[DD-RSH-CAM] KNa2BP2 in P42/mnm: calculated lowest direct band-to-band transition energy minus band gap in DD-RSH-CAM = 0.34 eV
[DD-RSH-CAM with spin-orbit coupling] MgIn2Se4 in R-3m: calculated lowest direct band-to-band transition energy minus band gap in DD-RSH-CAM = 0.00 eV
[DD-RSH-CAM with spin-orbit coupling] Mg2CdAs2 in P3m1: calculated lowest direct band-to-band transition energy minus band gap in DD-RSH-CAM = 0.10 eV
[DD-RSH-CAM with spin-orbit coupling] Ba2B3S6Br in P-1: calculated lowest direct band-to-band transition energy minus band gap in DD-RSH-CAM = 0.05 eV
[DD-RSH-CAM with spin-orbit coupling] KTlCl4 in I41/a: calculated lowest direct band-to-band transition energy minus band gap in DD-RSH-CAM = 0.00 eV
[DD-RSH-CAM with spin-orbit coupling] PbBeF4 in I-42m: calculated lowest direct band-to-band transition energy minus band gap in DD-RSH-CAM = 0.16 eV
[DD-RSH-CAM with spin-orbit coupling] BaI4 in Cm: calculated lowest direct band-to-band transition energy minus band gap in DD-RSH-CAM = 0.03 eV
[DD-RSH-CAM with spin-orbit coupling] Rb2Te in P63/mmc: calculated lowest direct band-to-band transition energy minus band gap in DD-RSH-CAM = 0.00 eV
[DD-RSH-CAM with spin-orbit coupling] wurtzite magnesium telluride: calculated lowest direct band-to-band transition energy minus band gap in DD-RSH-CAM = 0.00 eV
[DD-RSH-CAM with spin-orbit coupling] Ca2SBr2 in R-3m: calculated lowest direct band-to-band transition energy minus band gap in DD-RSH-CAM = 0.79 eV
[DD-RSH-CAM with spin-orbit coupling] KBiO2 in C2/c: calculated lowest direct band-to-band transition energy minus band gap in DD-RSH-CAM = 0.00 eV
[DD-RSH-CAM with spin-orbit coupling] CaZn2AsP in P3m1: calculated lowest direct band-to-band transition energy minus band gap in DD-RSH-CAM = 0.30 eV
[DD-RSH-CAM with spin-orbit coupling] LuOI (lutetium oxyiodide) in P4/nmm: calculated lowest direct band-to-band transition energy minus band gap in DD-RSH-CAM = 0.21 eV
[DD-RSH-CAM with spin-orbit coupling] 2H-gallium(II) sulfide: calculated lowest direct band-to-band transition energy minus band gap in DD-RSH-CAM = 0.44 eV
[DD-RSH-CAM with spin-orbit coupling] KCaI2Br in Cmcm: calculated lowest direct band-to-band transition energy minus band gap in DD-RSH-CAM = 0.25 eV
[DD-RSH-CAM with spin-orbit coupling] Ba2(BH4)As in R3m: calculated lowest direct band-to-band transition energy minus band gap in DD-RSH-CAM = 0.00 eV
[DD-RSH-CAM] K3Cl2F5 in P-3m1: calculated lowest direct band-to-band transition energy minus band gap in DD-RSH-CAM = 0.00 eV
[DD-RSH-CAM with spin-orbit coupling] Tl2I3Br in I4mm: calculated lowest direct band-to-band transition energy minus band gap in DD-RSH-CAM = 0.27 eV